DFT results

| Crystal | Space group | System | Theory | Remark | Result |
|---|---|---|---|---|---|
| cubic ordered ZnSe0.25S0.75 | P-43m | germanium substituting for selenium, ordered phase of the alloy | DD-RSH-CAM | - | full width at half maximum of the emission band at 300 K for electron capture at charge +1 0.44 eV |
| CH3CH2OH* → CH3CH2O* + H* on Ir(111) with 2.5 Me-amd per nm² | - | 1.61 nm² cell, Me-amd: N,N'-dimethylacetamidinate | r2SCAN+rVV10//rev-vdW-DF2 | not checked against measurements | ΔE_rxn (species adsorbed separately) 0.04 eV |
| clean AlN(10-10) | - | ordered monolayer of the phosphonic acid C6H7O3P (R-PO(OH)2 → RPO3H* + H*, R = phenyl, H* on a surface anion), 4.32 × 10¹⁴ molecules/cm², 2 per cell | BEEF-vdW on rev-vdW-DF2 geometries | this kind of calculation missed its lab check; such changes were mostly too negative; protons moved, so the layer isn't quite the equation's product; the molecules pull a cation off the surface, and may etch it | surface-dipole contribution to the work function change on coating (vacuum-level step, no band bending) -0.14 eV |
| a 6-atom In cluster on bare Si(100), with buckled dimers (p(2×2)) | - | lowest form found, unreacted with the surface | r2SCAN+rVV10 | this method missed its lab check; the flat form isn't level | Eb/n relative to isolated adatoms (positive = attractive) 0.34 eV; detachment energy of one atom to an isolated adatom 0.18 eV; average binding energy per atom of the supported cluster, free-atom reference (positive = bound) 3.10 eV; ΔE of fission into supported clusters of size 4 and 2 0.12 eV; ΔE of fission into supported clusters of size 3 and 3 0.00 eV |
| InSb (F-43m) with C on 6.25% of the Sb sites (9.0×10²⁰ cm⁻³) | - | periodic array of neutral dopants, at the undoped r2SCAN+rVV10 lattice, no spin-orbit coupling | HSE06 on r2SCAN geometries | not checked against measurements | rigid-band Fermi energy measured downward from the valence band edge of the dopant-free host at matched hole density 0.313 eV; rigid-band density of states at the Fermi level of the undoped host at the same hole concentration 4.7e+21 per eV per cm³ |
| loss of one Cl atom from adsorbed SiCl2CH3 to the surface, forming SiClCH3* and Cl*, on Si-terminated Mo5Si3(110) | - | - | r2SCAN+rVV10//rev-vdW-DF2 | the same calculation in rev-vdW-DF2 missed its lab check | Ea from the adsorbed reactant 0.30 eV |
| aqueous-phase reaction Si(OH)3-Si(GeH3)3 + OH⁻ (Si–Si cleavage, SiGe cluster model) | - | associative attack at 1 molar etchant, with 3 more water molecules included explicitly | PBE0-D3(BJ)/SMD//B3LYP-D4 | this method missed its lab check; the change with temperature is unreliable | log10 of the reaction rate per bond in 1/s from the Eyring equation at 80 °C with 1 M etchant 3.3 |
| cubic ordered In0.25Al0.75P | P-43m | sodium substituting for aluminum, ordered phase of the alloy | r2SCAN with HSE06 band edges + a polaron self-interaction correction | a charge may not be stable; the host's gap may be too narrow | (-1/-2) CTL above the VBM 1.18 eV; (-1/-2) CTL below the CBM 1.22 eV |
| amorphous SiO2 on an amorphous InGaZnO4 substrate | - | O atom (bonded to 1 H at 1.00 Å, 1 Ga at 1.86 Å and 2 Zn at 2.13 to 2.28 Å; bonded to the added H; 6.8 Å into the amorphous InGaZnO4 from the interface) at W on Ga's site with added H (charge +4; 6.8 Å into the amorphous InGaZnO4 from the interface) in a stack | r2SCAN ΔSCF on HSE06 geometries | atoms' shifts narrowly missed their lab check; one small model of the interface; includes a wider rearrangement of the stack; an unsure alignment | O 1s CLS vs. mean BE inside defect-free a-InGaZnO4 2.64 eV |
| bare TiN(100) | - | etch step *NH2 + *NH → *N + NH3(g) (NH3 forming from NH2 and a neighbouring NH; once the site has reacted with 3 HCl), 1.16 nm² cell | rev-vdW-DF2//r2SCAN+rVV10 | not checked against measurements; other bonds change too; the initial surface may have a lower form; the reference surface relaxed to a lower form | ΔE_rxn (to separated products) 0.07 eV |
| reaction TiCpCl3* + SiH3* → TiCpCl2* + SiH3Cl* on Si-terminated C49-TiSi2(021) (axes a < c < b) | - | - | harmonic transition-state theory on r2SCAN+rVV10//rev-vdW-DF2 | the same calculation in rev-vdW-DF2 missed its lab check on barriers; an adsorbed state has a lower form, perhaps behind a barrier; a lower minimum lies just before the saddle; only an estimate, as no saddle converged | log₁₀(k1/s⁻¹), forward step, per site with θ = 1 for each adsorbed reactant, T = 200 °C -2.6; log₁₀(k1/s⁻¹), forward step, per site with θ = 1 for each adsorbed reactant, T = 300 °C 0.1; log₁₀(k1/s⁻¹), forward step, per site with θ = 1 for each adsorbed reactant, T = 400 °C 2.0 |
| O vacancy in the vicinity of the a-Al2O3/a-HfO2 interface | - | layer: amorphous Al2O3, distance from interface 1: 1.9 Å, bonded atoms: 3 Al | HSE06 | one site in one model; this method missed its lab check | isotropic Al-27 hyperfine coupling constant of the atom with the largest spin density, charge state +1 509.8 MHz |
| alpha-quartz silicon(IV) oxide | P3221 | complex of carbon substituting for oxygen and an interstitial sodium atom, charge 0, spin 1/2, about C1 symmetry, nucleus: Si with 3 O at 1.60 to 1.65 Å and 1 C at 1.85 Å, part of the defect, 1.85 Å from the atom with the most spin | HSE06 | - | net spin within the atom's Voronoi cell 0.015 electrons; atomic s spin population ρs (PAW sphere) -0.005 electrons; p-orbital spin population in the atom's PAW sphere -0.005 electrons; Nd↑ − Nd↓ in the atom's PAW sphere 0.007 electrons |
| single nickel atom on the (100) face of niobium | - | - | PBEsol | the same calculation in r2SCAN+rVV10 missed its lab check on barriers | lowest-barrier direction's hop activation energy 0.998 eV; adatom–substrate atom exchange barrier 1.134 eV |
| gas-phase reaction of SiH(N(CH3)2)3 and Zn(C2H5)2 yielding Si(CH2CH3)(N(CH3)2)3 and ZnH(C2H5) | - | - | transition-state theory with Eckart tunneling on r2SCAN-D4//ωB97X-D3(BJ) | not checked against measurements | log10 of the high-pressure-limit rate constant (cm³ molecule⁻¹ s⁻¹) at 100 °C -30.4; log10 of the high-pressure-limit rate constant (cm³ molecule⁻¹ s⁻¹) at 200 °C -27.6; log10 of the high-pressure-limit rate constant (cm³ molecule⁻¹ s⁻¹) at 300 °C -25.7; log10 of the high-pressure-limit rate constant (cm³ molecule⁻¹ s⁻¹) at 400 °C -24.4 |
| perovskite SrHfO3 with 1 La and 1 K co-substituted on the Sr site in 8 formula units | - | most stable configuration found, stress-free, Pm symmetry | HSE06 on r2SCAN+rVV10 geometries | not checked against measurements | calculated bandgap 5.9 eV |
| amorphous indium-zinc oxide (1:1 In:Zn) | - | O atom (bonded to 3 In and 2 Zn at 2.06 to 2.31 Å), defect-free quenched configuration #6 | LAK on r2SCAN geometries | such values missed their lab check; a learned potential made the glass | C_Q (e²qQ/h) of ¹⁷O -0.48 MHz |
| Ni2Al3(10-11)-Al surface carrying an atomic Ni adlayer | - | surface cell area 1.21 nm² | optB88-vdW//rev-vdW-DF2 | not checked against measurements; at best metastable in rev-vdW-DF2 | mean formation energy per adsorbate at 24.0 per nm², against Ni(s) 0.04 eV |
| silicon-rich amorphous SiN:H network in which H makes up 13% of the atoms (Si52N56H16 cell) | - | reaction Si-N + HBr → Si-Br + H-N of one molecule with one Si-N bond, at one 1.73 Å bond picked as typical, with the attacked Si bonded to 1 H and 3 N, and the leaving N to 1 H and 2 Si at angles of 107° and 149° to the bond | rev-vdW-DF2 on r2SCAN+rVV10 geometries | the same calculation in r2SCAN+rVV10 missed its lab check on reaction energies; the glass is a bond-switching model; the molecule falls apart with no barrier; the attacked bond doesn't fully break | reaction energy ΔE referenced to the isolated molecule and the bare glass, negative if favorable -0.03 eV |
| an adlayer of AlCl on Rh(100) | - | 1.16 nm² cell | rev-vdW-DF2 | - | φ (coverage 0.9 nm⁻²) 5.79 eV; layer-averaged Bader charge of the adsorbates at a surface density of 0.9 nm⁻² 1.12 e; φ (coverage 6.9 nm⁻²) 6.79 eV; layer-averaged Bader charge of the adsorbates at a surface density of 6.9 nm⁻² 1.18 e; φ (coverage 8.6 nm⁻²) 5.66 eV; layer-averaged Bader charge of the adsorbates at a surface density of 8.6 nm⁻² 1.16 e |
| short-circuited TiN(111)/Hf0.5Zr0.5O2(001)/TiN(111) capacitor with a polar Pca2_1 film and Ti-terminated electrodes | - | 8 cation planes thick, ordered alloy, rock-salt TiN strained to fit the film, abrupt single-domain model, polarization counted from cubic fluorite, with Ru in place of the metal of the electrode's first plane at its top interface, at the bottom electrode | spin-polarized r2SCAN+rVV10 on geometries relaxed without spin | the same calculation in r2SCAN+rVV10 missed its lab check; includes any change in the interface's bonding | change in electron barrier height on polarisation reversal (pointing away from the electrode minus towards it) 0.78 eV |
| amorphous HfO2 between W(110) electrodes with 6.2 more O per nm² | - | O atom (bonded to 4 Hf at 2.08 to 2.50 Å; 2.6 Å from the defect's centre; 3.7 Å into the amorphous HfO2 from the electrode's outer plane) at interstitial O (1.4 Å outside the electrode's outer plane) in a stack | r2SCAN ΔSCF | atoms' shifts narrowly missed their lab check; one small model of the interface; the stack has a lower, rebuilt form; the oxide's binding energies are probably too high | O 1s XPS peak position in binding energy (EF = 0, calibrated to one measured peak) 531.43 eV |
| an O vacancy with added 2 H near the interface of orthorhombic HfO2(100) on amorphous SiO2 | - | 0.3 Å into the orthorhombic HfO2 from interface 1 | r2SCAN | one site in one model; one charge is only metastable; the passivant doesn't stay bonded at the defect; includes a wider rearrangement of the stack; its depth differs with its charge; the same calculation in HSE06 missed its lab check | (+3/+2) charge transition level above the VBM of orthorhombic HfO2 -0.02 eV |
| vapor-phase ligand metathesis of NbBr5 with BCl3 giving NbBr4Cl and BBrCl2 | - | - | r2SCAN-D4//ωB97X-D3(BJ) | not checked against measurements | singlet TS enthalpy at 298 K with respect to the isolated reactants (step 1 of 2) 10.1 kJ/mol |
| amorphous 1:4:1 indium-gallium-zinc oxide | - | H atom (of a hydroxyl; nearest O at 0.973 and 1.98 Å; its O has Zn at 1.91 Å (which has 4 O), In at 2.18 Å (6 O)) at interstitial H (charge +1; as a hydroxyl; nearest metals Zn at 2.4 Å, Ga at 2.6 Å, In at 2.7 Å, Ga at 2.9 Å and Ga at 3.3 Å) | LAK on r2SCAN geometries | such values missed their lab check, which had only other elements; a learned potential made the glass | C_Q(²H) 0.271 MHz; electric field gradient asymmetry parameter 0.04 |
| amorphous gallium-zinc oxide (1:1 Ga:Zn) | - | Ga atom (neighbours O at 1.87, 1.89, 1.92, 1.95 and 2.19 Å; nearest metal Zn at 2.85 Å; 4.44 Å from the defect) at an O vacancy holding one H (charge 0; as H on metal; the missing O was bonded to 2 Ga and 1 Zn; nearest metals Ga at 1.8 Å, Ga at 1.8 Å, Ga at 3.5 Å, Zn at 3.6 Å and Zn at 3.6 Å) | HSE06 on r2SCAN geometries | not checked against measurements; a learned potential made the glass; this method's Ga and In couplings were 30 to 70% too small in two measured radicals; the isotropic part lacks core polarization; this form is never the stable one in HSE06 | isotropic average Tr(A)/3 of the ⁶⁹Ga hyperfine tensor 41.8 MHz; smallest-magnitude principal value of the ⁶⁹Ga hyperfine tensor 40.6 MHz; intermediate-magnitude principal value of the ⁶⁹Ga hyperfine tensor 41.0 MHz; principal ⁶⁹Ga hyperfine coupling constant of largest magnitude 43.7 MHz |
| hexagonal tantalum disilicide | P6222 | freestanding (0001) thin film (t = 0.87 nm), at 300 K, for charge transport in the [11-20] direction in a slab of 4 atomic planes | RPBE on rescaled r2SCAN geometries | not checked against measurements | conductance per unit width in the ballistic limit 6.53 G₀/nm; ballistic conductance per unit cross-sectional area 0.573 ×10¹⁵ S/m²; ballistic conductance per area normalized to the bulk value 1.55; electrical conductivity normalized to the bulk value for the same constant relaxation time 1.29 |
| cubic trinickel silicide | Pm-3m | V_Ni–S complex, 11 Ni and 1 Si around S, one Si hop giving V_Si + Si_Ni, vacancy E_f included, S uptake from H2S with H2 evolution, removed Ni relative to its elemental phase | r2SCAN+rVV10 on rescaled r2SCAN geometries | not checked against measurements | heat of solution without zero-point correction 2.26 eV; solution energy with zero-point vibrational energy (ZPVE) evaluated at the r2SCAN level 2.16 eV |
| single Sn adatom on a clean WC(0001) slab terminated by W | - | - | transition-state theory on rev-vdW-DF2 with r2SCAN+rVV10's prefactor | the same calculation in r2SCAN+rVV10 missed its lab check on barriers | Γ_hop per path in the easiest direction at 25 °C 4.7e+07 s⁻¹; Γ_hop per path in the easiest direction at 100 °C 3.6e+08 s⁻¹; Γ_hop per path in the easiest direction at 250 °C 3.6e+09 s⁻¹; Γ_hop per path in the easiest direction at 400 °C 1.3e+10 s⁻¹ |
| a shorted capacitor of tetragonal (P4mm) BaTiO3 (001) between Pt(001) electrodes | - | 25 cation planes thick, ending in BaO, fcc Pt strained to fit the film, abrupt single-domain model, planes counted from the interface that the polarization points away from | r2SCAN+rVV10 | not checked against measurements | cation–anion polar displacement along the film normal in cation plane 25 0.17 Å |
| amorphous indium-zinc oxide (1:5 In:Zn) | - | Zn atom (bonded to 4 O at 1.86 to 2.04 Å), defect-free quenched configuration #5 | LAK on r2SCAN geometries | such values missed their lab check; a learned potential made the glass | ⁶⁷Zn C_Q -26.3 MHz |
| ZrC | Fm-3m | Co on C's site, rich limits set by the pure elements or spontaneous vacancies, ignoring other compounds | optB86b-vdW on r2SCAN geometries | not checked against measurements | dissolution energy of Co from bulk Co (Zr-rich) 3.26 eV; dissolution energy of Co from bulk Co (C-rich) 4.45 eV |